DFT results

r2SCAN meta-GGA predicts that TiNbCr [Imma] has a magnetic moment of 0.00 μB/atom.